Computed values

HSE06 run on tetragonal Ti2Ga (space group I4/mmm), neutral point defect Ga_Ti, 27-site supercell, μ_Ga at the Ga-rich limit (remark: doubtful: it includes the strain energy of another functional's geometry) finished: E_form = -0.56 eV
HSE06 run on rhombohedral Al2S3 (space group R-3), neutral point defect Li_i, 70-site supercell, μ_Al at the Al-rich limit (remark: doubtful: it includes the strain energy of another functional's geometry) finished: E_form = -0.11 eV